Simulation summary

| compound | system | functional | remark | adsorption energy (negative if bound) [eV] |
|---|---|---|---|---|
| EtOH adsorbed on bare monoclinic ZrO2(001) | coverage 0.93 per nm², intact | rev-vdW-DF2//r2SCAN+rVV10 | the surface is metastable, as it has a lower form; at best metastable, as a reacted form is lower in r2SCAN+rVV10 | -1.57 |